Computed values

formula, space group, method, remark, result
trigonal Ga₃AlAs₄, P3m1, GFN1-xTB (tight binding), without LO-TO splitting, highest phonon wavenumber at q = 0 (without LO–TO splitting) 329 cm-1
rhombohedral MgZrN₂, R3̄m, GGA-PBEsol, -, compression modulus 188 GPa
Zr6CoAlSb, P-62m, GGA-PBE, doubtful: it includes the strain energy of another functional's geometry, energy relative to the P6̄ ordering -5.789 meV/atom
ilmenite cadmium metastannate, -, GGA-PBE, doubtful, hole effective mass (harmonic mean over directions) 2.571 m_e